First-principles data

Y2IrGa [P4/mmm] by r2SCAN → states at the Fermi level per eV per atom of its element (Y 4d) 0.36, states at the Fermi level per eV per atom of its element (Ir 5d) 0.47, states at the Fermi level per eV per atom of its element (Ga 4s) 0.043, states at the Fermi level per eV per atom of its element (Ga 4p) 0.31
filled skutterudite Co4SnSb12 by r2SCAN → colour CIELAB (L*) 82, colour CIELAB (a*) -1, colour CIELAB (b*) -2, colour CIELAB (C*) 2
C12H12Cl2N2Pt [C2/c] by r²SCAN+rVV10 → mean Bader basin volume (N) 11.3 Å³, mean Bader basin volume (H) 6.2 Å³, mean Bader basin volume (Pt) 22.1 Å³, mean Bader basin volume (C) 9.9 Å³, mean Bader basin volume (Cl) 30.5 Å³
GdCBr [C2/m] by r²SCAN+rVV10 → elastic constant (C11) 79.1 GPa, elastic constant (C12) 19.5 GPa, elastic constant (C13) 17.3 GPa, elastic constant (C22) 102 GPa, elastic constant (C23) 14.1 GPa, elastic constant (C33) 39.8 GPa
La2Cu3Ga4Ge [P-4m2] by r2SCAN → resistivity times mean free path along worst axis 30.7 ×10⁻¹⁶ Ω m²
double perovskite Ca2CrTaO6 by r²SCAN+U → electron density of states mass 1.3 m_e, effective density of conduction states at 300 K 3.9e+19 per cm³, distance to the next conduction band of its spin 0.03 eV, hole mass 4.0 m_e, hole density of states mass 5.3 m_e, effective density of valence states at 300 K 3.1e+20 per cm³
Li3NiCr3S8 [R-3m] by r2SCAN → computed band gap 0.31 eV
La2PH2I [P-3m1] by r2SCAN → nearest neighbours (La–H) 2.42 Å, nearest neighbours (La–P) 2.99 Å, nearest neighbours (H–I) 3.30 Å